Calculations on a phosphorus-on-carbon substitution adjacent to a vanadium-on-silicon substitution in 4H-carborundum (4H, charge state +1, S = 1/2, C(k) and Si(k) sites, approx. Cs symmetry) with DD-PBE0 on HSE06 geometries yield a sum of C atomic spin populations of 0.01 electrons, a sum of P atomic spin populations of 0.00 electrons, a sum of Si atomic spin populations of 0.06 electrons and a sum of V atomic spin populations of 0.93 electrons.